Calculated properties

Within harmonic transition-state theory on RPBE//rev-vdW-DF2, the reaction Mo(CH2CHCHCH)* → Mo* + CH2CHCHCH* on Mo(110) is found to have a log10 of the forward rate constant in s⁻¹ (200 °C) of 6.5, a log10 of the forward rate constant in s⁻¹ (300 °C) of 7.6, a log10 of the forward rate constant in s⁻¹ (400 °C) of 8.3 and a log10 of the backward rate constant in s⁻¹ (300 °C, per site at unit coverages) of 6.5. Within r²SCAN, an In atom (bonded to 6 O; 3.62 Å from the defect) at an O vacancy holding one H (charge +1; as H on metal; the missing O was bonded to 3 In and 1 Ga; nearest metals Ga at 1.8 Å, In at 2.3 Å, In at 2.4 Å, In at 2.8 Å and In at 3.7 Å) in amorphous ternary oxide containing indium and gallium in a mole ratio of 3 to 1 (remark: such values missed their lab check, which had only other elements; a learned potential made the glass) is found to have a quadrupole coupling C_Q of ¹¹⁵In of 296 MHz and a field-gradient asymmetry η of 0.13. substitutional Al on the Zr site in the TiN(111)/orthorhombic Hf$_{0.5}$Zr$_{0.5}$O$_2$/TiN(111) stack with 5.6 extra O atoms per nm² (6.3×10¹³ defects/cm² in orthorhombic Hf$_{0.5}$Zr$_{0.5}$O$_2$, on a site with 6 O neighbors, 3.1 Å from the electrode's surface plane at interface 2) was studied in GGA-PBEsol (remark: one site in one model), where its number of Bader electrons that the electrode gains from the defect equals -0.35 and its Bader charge of the Al atom equals 2.51 e. The band of the symmetric C-H stretch of CH2 bonded to C and Zn (one mode per cell) at the reacting site after the step O-H* + ZnEt2 → O-ZnEt* + C2H6 on hydroxylated monoclinic HfO2(-111), with 2.3 terminal OH and 2.3 bridging OH per nm² (1.3 nm² cell) was studied in rev-vdW-DF2 (remark: such values missed their lab check in r2SCAN+rVV10; the product may have lower forms), where its harmonic wavenumber equals 2936 cm-1. a two-atom system of uncharged Br and Re in free space (lowest electronic state obtained, classical binary collision, repulsive part of the potential only, energy in the centre-of-mass frame) was studied in scalar-relativistic ωB97M-V (remark: not checked against measurements), where its momentum-transfer cross section (at 100 eV) equals 4.91 Å², its momentum-transfer cross section (at 300 eV) equals 3.17 Å², its momentum-transfer cross section (at 1000 eV) equals 1.78 Å² and its momentum-transfer cross section (at 3000 eV) equals 0.990 Å². A gain peak (mostly the antisymmetric deformation of CH3 bonded to N) in the infrared difference spectrum (after less before, reacting groups only, field normal to the surface, 20 cm-1 line width) of the step N-H* + SiMe2(NMe2)2 → N-SiMe2(NMe2)* + HNMe2 on (0001) surface of β-Si$_3$N$_4$ bearing 6.0 NH$_2$ and 6.0 NH per square nanometer (simulation cell of 1.5 nm²) was studied in r2SCAN+rVV10 (remark: such values missed their lab check in r2SCAN+rVV10; the product may have lower forms), where its harmonic wavenumber equals 1505 cm-1. Within optB88-vdW//rev-vdW-DF2, the fragmentation Ta(CO)$_4$(a) → Ta(CO)$_3$(a) + CO(a) on (10$\bar{1}$1)-oriented ε-TaN with nitrogen termination (remark: this method puts whole depositions too far uphill) is found to have a reaction energy (each species adsorbed separately) of -0.55 eV. A C atom (bonded to H and 2 C, and to Ni of the surface) of intact adsorbed acetylacetone (enol) on bare NiSi (010) substrate (Pnma axes, b < a, c) (0.89 nm⁻² coverage) was studied in r2SCAN on r2SCAN+rVV10 geometries (remark: the thin slab distorts; the surface is metastable, as it has a lower form), where its Bader charge of C (ground state) equals -0.08 e, its Bader charge of C (with the core hole, counting its charge) equals -1.23 e and its adsorbate's gain of Bader electrons with the core hole (which overstates the charge transfer) equals 0.70. intermetallic Al$_4$Ca (I4/mmm) was studied in RPBE + Boltzmann transport (remark: the same calculation in r2SCAN missed its lab check), where its phonon-limited resistivity at 673 K (along a) equals 45.4 μΩ cm, its phonon-limited resistivity at 673 K (along c) equals 121 μΩ cm and its phonon-limited resistivity at 673 K (averaged over directions) equals 57.3 μΩ cm. the reaction O2* → 2 O* on Ir(111) precovered with 5.8 O per nm² (1.03 nm² cell) was studied in r2SCAN+rVV10//rev-vdW-DF2 (remark: the same calculation in rev-vdW-DF2 missed its lab check on clean surfaces' barriers; any barrier to entering the layer is left out), where its energy of the transition state relative to the gas-phase reactant equals -1.08 eV. Within r2SCAN+rVV10, Ta(NMe2)5 adsorbed on amorphous Al2O3 with 7.2 OH per nm² (associative (non-dissociative) adsorption at 0.45 nm⁻²) (remark: not checked against measurements; partly dissociated, with a bond stretched by over 18%; one small patch, and a learned potential made the glass; the surface is metastable, as it has a lower form; at best metastable, as a reacted form is lower in r2SCAN+rVV10; a bond of the surface opens) is found to have an adsorption energy (negative if bound) of -1.61 eV. Within rev-vdW-DF2, HNEt2 adsorbed on bare TiN(100) (associative (non-dissociative) adsorption at 0.86 nm⁻²) (remark: the same calculation in r2SCAN+rVV10 missed its lab check) is found to have an adsorption energy (negative if bound) of -1.02 eV. Within transition-state theory on rev-vdW-DF2//r2SCAN+rVV10, the reaction [C4H10O3P]H* + Ru(EtCp)(dmpd) → [C4H10O3P]Ru(EtCp)* + Hdmpd (Ru(EtCp)(dmpd) = (2,4-dimethylpentadienyl)(ethylcyclopentadienyl)ruthenium) at a full inhibitor layer of butylphosphonic acid (bound by BuPO3H2 → PC4H10O3* + ½ H2; 5.7 per nm²) on bare Ru(0001) (1.57 nm² cell, gas at 10 Pa) (remark: not checked against measurements; from a constrained structure, not a true saddle; the final products' energy is unknown; the reference layer relaxed to a lower form; with estimated vibrations) is found to have a log10 of the net rate per site in s⁻¹, ignoring competing reactions (150 °C) of -80.1, a log10 of the net rate per site in s⁻¹, ignoring competing reactions (250 °C) of -65.0 and a log10 of the net rate per site in s⁻¹, ignoring competing reactions (350 °C) of -54.7. Within r²SCAN, an O atom (bonded to 1 In, 1 Ga and 2 Zn; to 1 In, 1 Ga and 1 Zn without the defect; 3.09 Å from the defect) at interstitial H (charge -1; as a hydroxyl; nearest metals Ga at 2.5 Å, In at 2.6 Å, Zn at 2.8 Å, In at 3.0 Å and In at 3.1 Å) in low-density a-InGaZnO$_4$ (ρ = 5.24 g/cm³) (remark: not checked against measurements; a learned potential made the glass; metals trap two of the electrons, and in HSE06 such forms are almost never as stable as charge +1; without the cell's charged background, about 0.2 eV higher per unit of positive charge; with the core hole its sign may differ) is found to have an initial-state O 1s binding-energy shift (relative to its element's mean in the defect-free film) of 0.14 eV and an initial-state O 1s binding-energy shift (relative to the same atom without the defect) of -0.03 eV. The surface step with line direction [1$\bar{1}$1] on the (110) plane of intermetallic NiAl (Pm$\bar{3}$m) (unreconstructed monatomic step, vicinal (6 5 $\bar{1}$) surface, terrace width 12.9 Å, averaged over Al atoms with coordination number 10 (cutoff 2.98 Å)) was studied in GGA-PBEsol, where its outward displacement from the bulk site (normal to the vicinal surface) equals 0.09 Å and its mean change in its bond lengths from the bulk equals 0.8 %. A phosphorus dopant on a silicon site in Si$_2$ON$_2$ (Cmc2$_1$) was studied in DD-RSH-CAM (remark: this method missed its lab check), where its highest stable charge equals 1 e and its lowest stable charge equals -1 e. the gas-phase dissociation SiH3(iPr) → SiH3 + iPr was studied in PBE0-D3(BJ)//ωB97X-D3(BJ) (remark: not checked against measurements), where its bond dissociation energy at 0 K equals 3.24 eV. gaseous SeO2Cl (name: chlorodioxoselenium) was studied in binary-encounter-Bethe (BEB) theory on Hartree-Fock orbitals with an ωB97M-V threshold (remark: not checked against measurements; its ionization threshold is unsure), where its total electron-impact ionization cross section at 12 eV equals 0.0583 Å², its total electron-impact ionization cross section at 15 eV equals 0.527 Å², its total electron-impact ionization cross section at 20 eV equals 2.09 Å², its total electron-impact ionization cross section at 30 eV equals 4.74 Å², its total electron-impact ionization cross section at 50 eV equals 7.28 Å² and its total electron-impact ionization cross section at 70 eV equals 8.07 Å². zinc and vanadium co-doped zinc blende AlN, 4.17 at.% Zn and 2.08 at.% V on the cation sublattice (stress-free, Al$_{45}$Zn$_2$VN$_{48}$ SQS supercell, one configuration) was studied in r2SCAN+rVV10, where its effective coordination number of Al equals 4.0, its mean bond length of Al equals 1.889 Å, its effective coordination number of V equals 4.0, its mean bond length of V equals 1.820 Å, its effective coordination number of Zn equals 4.0 and its mean bond length of Zn equals 2.015 Å. A C atom (bonded to 2 H and C, and to 2 Ru of the surface; one of 2 alike) of intact adsorbed (2,4-dimethylpentadienyl)(ethylcyclopentadienyl)ruthenium on pristine RuAl(110) (1.00 nm⁻² coverage) was studied in PBEsol ΔSCF on r2SCAN+rVV10 geometries (remark: its lab check passed, but had no case like this; partly dissociated, with a bond stretched by over 18%), where its core-level C 1s binding energy (from the Fermi level, calibrated to one measured line) equals 284.33 eV. Within r2SCAN+rVV10, a C atom (in C3H6O2; bonded to 2 H and 2 C) of reacted EtCOOH (turned into C4H9O2 (with CH3 from the slab, on Si)) on α-cristobalite SiO2(101) with 2.4 OSiMe3 and 2.4 OH per nm² (coverage 0.61 per nm²) (remark: one of several forms of this termination; other products may be lower) is found to have a bond length C-H of 1.09 Å, a shortest bond length C-C of 1.52 Å, a longest bond length C-C of 1.53 Å and a height above the adsorbate-free surface's top heavy atom of 0.1 Å. the gas-phase reaction Co(MeCp)(C2H4)2 + NH3 → Co(NH2)(C2H4)2 + MeCpH was studied in r2SCAN-D4//PBE0-D3(BJ) (remark: not checked against measurements), where its reaction enthalpy at 298 K equals 150.4 kJ/mol. Within LC-ωPBE-D3(BJ)/SMD//B3LYP-D4, the aqueous cleavage of the Si-O bond of Si(OH)3-OAl(OH)3⁻ (a cluster model of a silicate of Al) by H3PO4 (3 further explicit waters, etchant at 1 mol/L, associative path) (remark: this method missed its lab check; includes the metal's uptake of water; the metal may hold too few waters; forms with a further bridge, which can be much lower, were left out) is found to have a Gibbs energy of the product complex relative to the separated reactants (25 °C) of -6.0 kJ/mol. Within HSE06 + Boltzmann transport with a constant mean free path, AlB2-type NbB2 (P6/mmm) (r2SCAN structure) (remark: the same calculation in r2SCAN missed its lab check) is found to have an apparent carrier density from the size of the mean Hall coefficient at 295 K of 5.19 ×10²² cm⁻³ and a Hall mobility at 295 K per nm of mean free path of 1.99 cm²/(V s). Within r2SCAN+rVV10, tetrakis(dimethylamido)hafnium adsorbed on a full inhibitor layer of butylphosphonic acid (bound by BuPO3H2 → PC4H10O3* + ½ H2; 5.4 per nm²) on bare W(110) (1.48 nm² cell) (remark: not checked against measurements) is found to have a molecular adsorption energy (negative if bound) of -0.69 eV. One oxygen atom captured by a single vacancy in Ag (Fm$\bar{3}$m) (O in 4-fold Ag coordination) was studied in RPBE on rescaled r2SCAN geometries (remark: not checked against measurements), where its binding energy of interstitial O to the vacancy (positive if they attract, without zero-point energy) equals 0.30 eV and its binding energy of interstitial O to the vacancy (positive if they attract, with zero-point energy from r2SCAN) equals 0.32 eV. intermetallic La$_2$Ni$_2$Zn (Immm) (relaxed using the r2SCAN functional, a the shortest axis and c the longest) was studied in r2SCAN + Boltzmann transport with a constant mean free path (remark: not checked against measurements), where its transverse orbital magnetoresistance Δρ/ρ (averaged over three axes, with field times mean free path at 100 T nm) equals 2.3 %, its transverse orbital magnetoresistance Δρ/ρ (averaged over three axes, with field times mean free path at 1000 T nm) equals 60 %, its longitudinal orbital magnetoresistance Δρ/ρ (averaged over three axes, with field times mean free path at 100 T nm) equals 0.91 % and its longitudinal orbital magnetoresistance Δρ/ρ (averaged over three axes, with field times mean free path at 1000 T nm) equals 23 %. Within ωB97X-D3(BJ), gaseous CCl2Br2 (name: dibromodichloromethane) is found to have a Hirshfeld charge on the C atom of 0.00 e, a Hirshfeld charge on each Cl atom of -0.01 e and a Hirshfeld charge on each Br atom of 0.01 e. Within rev-vdW-DF2, the decomposition of adsorbed Ti(CH₃CH(CH₂)CH₃)I3 into adsorbed TiI₃ and adsorbed CH₃CH(CH₂)CH₃ on the Al-terminated (110) surface of Al₃Ti (remark: the program warned about an electronic state) is found to have a Ti-C distance in the transition state (breaking bond) of 3.02 Å, a magnitude of the transition state's imaginary frequency (rigid slab) of 53 cm-1, a net Bader charge on the adsorbate in the transition state of -1.50 e and a zero-point correction to the forward barrier of -0.01 eV. oxygen vacancy in amorphous gallium–zinc oxide (Ga:Zn atomic ratio 5:1) (174-atom supercell, sample 2, E$_F$ at the CBM, referenced to ½O$_2$) was studied in HSE06 (remark: a learned potential made the glass; not checked against measurements), where its formation energy at the most stable site (charge +2) equals 3.48 eV and its formation energy at the most stable site (charge 0) equals 2.98 eV. An O atom (bonded to 3 In; 3.98 Å from the defect) at interstitial H (charge -1; as a hydroxyl; nearest metals In at 2.7 Å, In at 2.8 Å, In at 2.9 Å, In at 3.0 Å and In at 3.1 Å) in amorphous form of In$_2$O$_3$ was studied in LAK on r2SCAN geometries (remark: such values missed their lab check; a learned potential made the glass; it may ionize in a larger cell; metals trap two of the electrons, and in HSE06 such forms are almost never as stable as charge +1), where its quadrupole coupling C_Q of ¹⁷O equals 5.06 MHz. the asymmetric 61.9° grain boundary (1 -5 5)/(-7 -1 1) (Σ17) in CsCl-type RhAl was studied in r²SCAN (remark: not checked against measurements), where its grain boundary energy equals 1.76 J/m².